Task: estimate the harmonic transition-state theory on optB88-vdW//rev-vdW-DF2 result for the elementary step Mo(NH<sub>3</sub>)(PF<sub>3</sub>)* → Mo(PF<sub>3</sub>)* + NH<sub>3</sub>* on the Mo/N termination of β-Mo<sub>2</sub>N(001) (remark: the same calculation in rev-vdW-DF2 missed its lab check on barriers; the program warned about an electronic state).
Answer: log₁₀(k_−1/s⁻¹), reverse step, per site with θ = 1 for each reacting adsorbate, T = 300 °C 8.6